Computed values

| Formula | Case | Method | Remark | Result |
|---|---|---|---|---|
| non-crystalline HfO2 with 6.7 surface OH groups per square nanometer | reaction O-H* + HfCl4 → O-HfCl3* + HCl at a full inhibitor layer of FC6H4NH2 (bound by FC6H4NH2 + OH* → C6H5NF* + H2O; 3.3 per nm²), less one molecule per cell,, A = 1.19 nm², P = 10 Pa | transition-state theory on rev-vdW-DF2//r²SCAN+rVV10 | not checked against measurements; one patch of a glass that a learned potential made; with estimated vibrations | Arrhenius activation energy of the reaction from the adsorbed state at 250 °C 1.60 eV; log10 of the surface reaction rate constant relative to the adsorbed state, k in s⁻¹, T = 250 °C -2.3; log10 of the rate constant of the reverse reaction in s⁻¹ at 250 °C 8.0; log10 of the reaction probability at 250 °C 0.0 |
| bare Ru(0001) slab | reaction RuO4 → RuO3* + O* at a full inhibitor layer of 1-hexyne (bound by BuCCH → C6H9* + ½ H2; 6.3 per nm²), supercell area of 1.57 nm² | rev-vdW-DF2//r²SCAN+rVV10 | not checked against measurements; a higher saddle may lie on the way; the top may be a constrained point on the way into the layer; the top of the way in, as none of the reaction's own was located | transition-state energy relative to the separated reactants 2.33 eV; ΔETS = ETS(with inhibitor) − ETS(without inhibitor), best site on each surface 6.87 eV |